rhombohedral CaAl$_{2}$P$_{2}$ in R$\bar{3}$m by PET-OMAD-S (machine-learned potential) => single-crystal elastic constant C44 40.64 GPa, ν$_{VRH}$ 0.230, polycrystalline longitudinal sound velocity 7.184 km/s, polycrystalline transverse sound velocity 4.256 km/s, Debye characteristic temperature from elastic data 509.2 K
cubic MgAuPtAl in F$\bar{4}$3m by PBEsol => single-crystal elastic constant C44 66.94 GPa, ħω_p (directional average) 8.066 eV, ρ$_{0λ}$ averaged over transport directions 8.854 10⁻¹⁶ Ω m², ν$_{VRH}$ 0.385
tetragonal RbCdP in P4/nmm by PET-OMat-S+D3(BJ) (machine-learned potential) => single-crystal elastic constant C44 12.00 GPa, ν$_{VRH}$ 0.255, polycrystalline longitudinal sound velocity 3.320 km/s, polycrystalline transverse sound velocity 1.904 km/s, Debye characteristic temperature from elastic data 210.5 K
tetragonal Ti$_{2}$AlAg in P4/mmm by MACE-MPA-0 (machine-learned potential) => single-crystal elastic constant C44 90.63 GPa, ν$_{VRH}$ 0.320, polycrystalline longitudinal sound velocity 5.574 km/s, polycrystalline transverse sound velocity 2.868 km/s, Debye characteristic temperature from elastic data 375.4 K
tetragonal Cu$_{2}$InGaSe$_{4}$ in I$\bar{4}$ by PET-OMAD-S (machine-learned potential) => single-crystal elastic constant C44 33.18 GPa, ν$_{VRH}$ 0.337, polycrystalline longitudinal sound velocity 4.049 km/s, polycrystalline transverse sound velocity 2.007 km/s, Debye characteristic temperature from elastic data 236.6 K
rhombohedral Cd$_{5}$S$_{3}$SeTe in R3m by PBEsol => single-crystal elastic constant C44 13.09 GPa, ν$_{VRH}$ 0.368, polycrystalline longitudinal sound velocity 3.745 km/s, polycrystalline transverse sound velocity 1.710 km/s, Debye characteristic temperature from elastic data 191.0 K
tetragonal SrGaBS$_{4}$ in P4/nbm by MACE-MPA-0 (machine-learned potential) => single-crystal elastic constant C44 19.19 GPa, ν$_{VRH}$ 0.265, polycrystalline longitudinal sound velocity 4.730 km/s, polycrystalline transverse sound velocity 2.673 km/s, Debye characteristic temperature from elastic data 313.4 K
tetragonal Au$_{2}$CuSbS$_{4}$ in I$\bar{4}$2m by PET-OMAD-S (machine-learned potential) => single-crystal elastic constant C44 5.70 GPa, ν$_{VRH}$ 0.470, polycrystalline longitudinal sound velocity 3.441 km/s, polycrystalline transverse sound velocity 0.817 km/s, Debye characteristic temperature from elastic data 99.78 K